Computed values

Ag at an Ru site in a-Ru37Ta37N26 (site average) was studied in PBEsol on r2SCAN geometries (remark: not checked against measurements; a learned potential made the glass; only 2 sites gave a value), where its E_f of the substitutional defect relative to bulk Ag and bulk Ru equals 1.16 eV. Within BEEF-vdW on rescaled rev-vdW-DF2 geometries, Ta in place of one Al atom 2.4 Å below the Al(111) surface (remark: the same calculation in rev-vdW-DF2 missed its lab check on pure metals) is found to have a ΔE_sub (Ta from Ta(s), Al to Al(s)) of -0.53 eV and a ΔE_seg (this site minus the equivalent site at 4.7 Å depth) of 0.33 eV. Within r2SCAN+rVV10 on rescaled rev-vdW-DF2 geometries, a single Nb-for-Al substitution 2.5 Å under the mixed Al–Sc termination of Al3Sc(111) (remark: the same calculation in rev-vdW-DF2 missed its lab check on pure metals) is found to have a ΔE_sub (Nb from Nb(s), Al to Al(s)) of 1.07 eV and a ΔE_seg (this site minus the equivalent site at 4.9 Å depth) of -0.15 eV. Within RPBE on r2SCAN geometries, Mg at an Ta site in a-TaC (site average) (remark: not checked against measurements; a learned potential made the glass) is found to have an E_f of the substitutional defect relative to bulk Mg and bulk Ta of 1.46 eV.